Ruthenium incorporated on the aluminum sublattice (Ru(Al)) in α-Al2O3 (space group No. 167) (charge 0, spin 1/2, about C3 symmetry, nucleus: Al with 6 O at 1.85 to 1.97 Å, 2.81 Å from the atom with the most spin, mean of 3 alike) was studied in r2SCAN on HSE06 geometries (remark: the isotropic part lacks core polarization), where its ²⁷Al Fermi contact coupling A_iso equals 5.41 MHz and its ²⁷Al anisotropic hyperfine constant b (A∥ = a + 2b) equals 0.79 MHz. Within PBEsol on HSE06 geometries, the boron-germanium pair (B(Al)–Ge(Al)) in wurtzite AlN (charge 0, spin 1/2, about C1 symmetry, nucleus: Al with 4 N at 1.88 to 1.89 Å, 3.18 Å from the atom with the most spin) (remark: this charge is never the stable one; the isotropic part lacks core polarization) is found to have a ²⁷Al Fermi contact coupling A_iso of 18.6 MHz and a ²⁷Al anisotropic hyperfine constant b (A∥ = a + 2b) of 1.26 MHz.